Simulation summary

We ran r2SCAN+rVV10 on Cu1 K1 Te3 Ti1 in Cmcm, no. 63 and found that its net moment is 0.00 μB per atom.

We ran r2SCAN+rVV10 on Nb1 S4 W1 in Pm, no. 6 and found that its net moment is 0.00 μB per atom.